{"formula": "Y2In3BP6", "sg": "Cm, no. 8", "xc": "PET-OMat-S (machine-learned potential)", "V/N [Å³/atom]": 24.0}
{"formula": "Hf3Co2Ge", "sg": "Fd-3m, no. 227", "xc": "DFT (PBE)", "V/N [Å³/atom]": 16.4}